Computed values

T-phase (P42/nmc) Hf0.5Zr0.5O2 (001) film with 8 layers of metal ions and vacuum on both sides, top and bottom each with 2 replacement(s) of one O by 2 F per 26 Å² cell, alternating atomic layers of Hf and Zr, (hkl) in the 3.6 × 3.6 × 5.2 Å setting by r2SCAN on r2SCAN+rVV10 geometries (remark: not checked against measurements; it may have no barrier to the lower form; only metastable) -> surface energy (mean of both faces, relative to the crystal and free HF and H2O at 0 K) -1.00 J/m2, energy relative to the bulk monoclinic (P21/c) phase and free HF and H2O at 0 K -87.4 meV per cation, energy change from the bare film (per O replaced by 2 F, taking up HF and giving off H2O, negative if favorable) -1.946 eV, magnitude of the difference between its faces' vacuum levels 0.04 eV